LaInS2 in R-3m
functional: r2SCAN meta-GGA
elastic Debye temperature: 226.2 K

NaPS in P21/m
functional: DFT (PBEsol)
lowest optical phonon at the zone centre (negative if imaginary): -137.5 cm⁻¹

MgZn3S2Te2 in R3m
functional: DFT-LDA
bulk modulus: 59 GPa

rutile TiO2 in P42/mnm
functional: DFT (PBEsol)
lowest optical phonon at the zone centre (negative if imaginary): 65.84 cm⁻¹